hexagonal C2 In1 S1 Y4 (P-6m2)
functional: DFT (r2SCAN)
V/N: 21.2 A^3/atom